DFT results

The etch step (*Si)2SiF2 + HCl(g) → (*Si)SiClF2 + *SiH (HCl breaking the Si-Si back bond; once the site has reacted with 1 F2) on F-terminated Si(100)-(2×1) (one F per dimer atom) (cell area 1.18 nm²) was studied in r2SCAN+rVV10 (remark: its k-points omit Γ, so the gap may be too wide), where its vacuum-referenced highest occupied eigenvalue of the slab prior to the step equals -6.76 eV and its vacuum-aligned LUMO level of the starting slab equals -5.31 eV.

The reaction SiCl3* + H* → SiCl2* + HCl(g) (elimination from an adsorbed fragment; the group's Cl leaves with the other site's H, and its Si atom bonds to that site) at two bonded surface atoms (Ge-SiCl3 and Ge-H) on otherwise H-passivated Si(110) surface (cell area 1.25 nm²) was studied in r2SCAN+rVV10 (remark: its k-points omit Γ, so the gap may be too wide), where its position of the slab's highest filled level on the vacuum scale prior to the reaction step equals -5.62 eV, its E_LUMO − E_vac of the slab before reaction equals -3.57 eV, its vacuum-referenced highest occupied level of the reacted slab once any volatile product has desorbed equals -5.39 eV and its energy of the slab's lowest unoccupied state relative to the vacuum level after reaction and removal of any gas-phase product equals -3.57 eV.

A full inhibitor layer of butanoic acid (bound by nPrCOOH + OH* → C4H7O2* + H2O) on a-SiO2 (4.1 OH/nm²) (surface cell area 1.45 nm², 3.4 molecules nm⁻²) was studied in r2SCAN+rVV10 (remark: one patch of a glass that a learned potential made; the slab has a lower form), where its absolute energy of the slab's highest occupied level (vs. vacuum) equals -6.74 eV and its conduction band minimum of the slab relative to vacuum equals -1.71 eV.

Within r2SCAN+rVV10, the etch step (*N)ZrF3 + HF(g) → *NH + ZrF4(g) (HF breaking the last Zr-N back bond; once the site has reacted with 2 HF; Zr in place of the reacting Si atom; the site also has a dative bond to *NH2) on β-Si3N4(0001) (NH2: 6.0 nm⁻², NH: 6.0 nm⁻²) (cell area 1.50 nm²) is found to have an E_HOMO of the reacted slab (E_vac = 0, any gas product removed) of -4.28 eV, a slab LUMO energy vs. vacuum after reaction, with any gas-phase product removed of -0.55 eV and a change in outward dipole moment per cell after the reaction step and removal of any gaseous product, relative to the surface before the step of 0.67 e Å.